DFT results

r2SCAN predicts that an O atom (bonded to 1 In, 1 Ga and 2 Zn; 3.20 Å from the defect) at an O vacancy (charge 0; the missing O was bonded to 2 In, 1 Ga and 1 Zn; nearest metals In at 2.3 Å, In at 2.4 Å, Zn at 2.5 Å, Ga at 3.0 Å and Zn at 3.2 Å) in amorphous In-Ga-Zn-O (In:Ga:Zn = 2:1:3) (remark: such values missed their lab check; a learned potential made the glass) has a ¹⁷O QCC (C_Q) of 1.76 MHz and a quadrupole asymmetry parameter η of 0.88. r²SCAN+rVV10//rev-vdW-DF2 predicts that Al(CH$_3$CH(CH$_2$)CH$_3$)3* -> Al(CH$_3$CH(CH$_2$)CH$_3$)2* + CH$_3$CH(CH$_2$)CH$_3$* on Al/Ni-terminated NiAl(110) with 1.8×10¹⁴ PF$_3$ cm⁻² preadsorbed (1.64 nm² surface supercell) (remark: the same calculation in rev-vdW-DF2 missed its lab check on clean surfaces' barriers; the saddle has no imaginary mode on a rigid slab; the clean surface's value is doubtful) has a difference in gas-referenced transition-state energy between the covered and clean surfaces (covered − clean) of -0.12 eV. HSE06 predicts that a W–Si defect pair ($\mathrm{W_{Hf}}$–$\mathrm{Si_{Hf}}$) in baddeleyite-type hafnium oxide (charge -2, spin 1, about C1 symmetry, nucleus: O with 1 Si at 1.70 Å and 2 Hf at 2.13 to 2.15 Å, 4.6 Å from the atom with the most spin) (remark: may be spin-contaminated) has a p contribution to the site's PAW-sphere spin magnetisation of -0.035 electrons. RPBE on rescaled rev-vdW-DF2 geometries predicts that Zr on one N site 4.3 Å below the TiN(100) surface (off-site relaxation of Zr) (remark: the same calculation in rev-vdW-DF2 missed its lab check on pure metals) has a substitution energy of Zr for N, Zr from solid Zr, N returned to gaseous NH$_3$ minus 3/2 H$_2$ of 10.18 eV.